Simulation summary

formula & space group & system & method & remark & calculated band gap [eV] \\
\hline
Y$_2$CuPd & Fm$\bar{3}$m & - & HSEsol & - & 0.0 \\
ZrSi$_2$C$_3$ & Imm2 & -3.6% isotropic strain within the (100) plane & B3LYP & doubtful & 1.4 \\